Computed values

hydroxylated (1̄11) surface of monoclinic HfO₂ with 2.3 terminal and 2.3 bridging OH groups per nm², O atom (in Cl3HMoO; bonded to H and Mo, and to Hf of the surface) of the adsorbed product of the step O-MoCl4* + H2O → O-MoCl3(OH)* + HCl (earlier: MoCl5 binds at O-H and loses Cl as HCl), at a coverage of 0.76/nm²; r2SCAN ΔSCF on r2SCAN+rVV10 geometries (remark: not checked against measurements; the product may have lower forms); core-level O 1s binding-energy shift (relative to O bonded to 2 H in gaseous H2O) -3.05 eV; initial-state part of the O 1s shift (relative to O bonded to 2 H in gaseous H2O) 0.36 eV; final-state (screening) part of the O 1s shift (relative to O bonded to 2 H in gaseous H2O) -3.41 eV
BN (boron nitride) (F4̄3m, cubic), Bi atom occupying a B lattice site; DD-RSH-CAM; distance from the Bi atom to its nearest neighbour, N (charge +2) 1.91 Å; displacement of the Bi atom from the lattice site (charge +2) 0.01 Å; distance from the Bi atom to its nearest neighbour, N (charge +1) 1.97 Å; displacement of the Bi atom from the lattice site (charge +1) 0.00 Å; distance from the Bi atom to its nearest neighbour, N (charge 0) 2.01 Å; displacement of the Bi atom from the lattice site (charge 0) 0.02 Å
gaseous SeMe(CF3), name: methyl(trifluoromethyl)selenium; binary-encounter-Bethe (BEB) theory on Hartree-Fock orbitals with an ωB97M-V threshold (remark: this method missed its lab check); peak total electron-impact ionization cross section 10.4 Å²
reactant complex of the gas-phase protolysis Sc(acac)3 + HCl → Sc(acac)2Cl + Hacac, singlet; Hacac: acetylacetone (enol), acac: acetylacetonate; PBE0-D3(BJ)//ωB97X-D3(BJ) (remark: not checked against measurements); enthalpy at 298 K relative to the separated reactants -37.1 kJ/mol